Formula, Space group, System, Method, Remark, Result
Sr2HfTiO6, I4/m, +3% shear strain between [001] and [110], PBEsol, doubtful, CBM effective mass 0.76 mₑ
Hf2VRu, "P4/mmm, No. 123", -, LDA, not the ground state, magnetic moment 0.00 Bohr magnetons per atom